DFT results

compound & symmetry & case & functional & remark & result \\
\hline
amorphous InGaZnO4 of low density (4.75 g/cm³) & - & In atom (with a share of the trapped electrons; neighbours O at 2.11, 2.11 and 2.17 Å; nearest metal Ga at 2.68 Å; 1.59 Å from the defect) at an O vacancy (charge 0; the missing O was bonded to 1 In and 2 Ga; nearest metals In at 1.6 Å, Ga at 1.6 Å, Ga at 2.5 Å, Ga at 3.3 Å and Ga at 3.6 Å) & r2SCAN & not checked against measurements; a learned potential made the glass; includes a lasting rearrangement of the glass; with the core hole its sign may differ & initial-state indium 1s core-electron binding energy minus its mean value in the film without defects 0.01 eV; defect-induced initial-state shift in the In 1s binding energy of the same atom -0.42 eV \\
quartz (silica) & P3_221, No. 154 & point defect Ga_Si, total spin moment of 2 μB in the +1 charge state and 1 μB in the 0 charge state, with a metastable structure in the 0 charge state & r2SCAN & one charge would lose its carrier to a band; such values missed their lab check & E_rel (q = +1, from the q = 0 geometry) 0.37 eV; S (q = +1, from the q = 0 geometry) 4.0; effective phonon energy ħΩ in charge state +1, along the +1/0 configuration coordinate 29 meV; E_rel (q = 0, from the q = +1 geometry) 0.39 eV; S (q = 0, from the q = +1 geometry) 4.4; effective phonon energy ħΩ in charge state 0, along the +1/0 configuration coordinate 36 meV \\